Computed values

Compound & Space group & Method & Remark & Result \\
\hline
Sr2AgZn2 & C2/m & r²SCAN & metallic, and in good metals electrons carry most of the heat & K/μ 2.28; longitudinal elastic wave velocity (v$_{l}$) 3.17 km/s; v$_{t}$ 1.67 km/s; average acoustic velocity 1.86 km/s; Debye temperature 183 K; minimal lattice thermal conductivity (k$_{min}$) 0.39 W m⁻¹ K⁻¹ \\
NaAuO2 & Cmcm & r²SCAN & - & m$_{e}$* (DOS) 1.7 m₀; effective DOS N$_{c}$ (T = 300 K) 5.4e+19 per cm³; CB1–CB2 separation 0.00 eV; m$_{h}$* 2.2 m₀; density of states effective mass of holes 2.6 m₀; effective density of states in the valence band at 300 K 1.1e+20 per cm³ \\
Al$_{2}$Fe & Fddd & r²SCAN & - & NN Fe–Al separation 2.52 Å \\
Cu$_{2}$MnNi & I$\bar{4}$m2 & r²SCAN & - & average Bader charge of Mn 0.67 e; average Bader charge of Ni -0.29 e; average Bader charge of Cu -0.19 e \\
HfPbSe$_{4}$Tl$_{2}$ & C2/c & r²SCAN+rVV10 & - & ΔE$_{f}$ -0.9 eV atom⁻¹ \\
Hf$_{2}$In$_{3}$Zr & Cmmm & r²SCAN & - & Re ε$_{r}$ at 633 nm wavelength 3.8; ε$_{2}$ at 633 nm 18 \\
K2MoI4Cl2 & C2/m & r²SCAN+U+rVV10 & - & effective mass of electrons at an angle of 9° to the crystallographic a axis 1.4 m₀; m$_{e}$* along b 2.2 m₀; effective mass of electrons at an angle of 9° to the normal of the ab plane 2.7 m₀ \\
Si$_{5}$Sr$_{3}$ & Fdd2 & r²SCAN & - & Si 3p orbital occupancy per atom 3.3; silicon 3p band centre (filled states only, Fermi level at zero) -2.62 eV \\